Formula  Symmetry  Functional  Mean atomic volume [Å^3/atom]
Ca4CuAg3Te4F4  I-42m  DFT-PBEsol  19.7